With r²SCAN, we obtain for the titanium boride TiB12 [Fm-3m] an incompressibility of 230 GPa.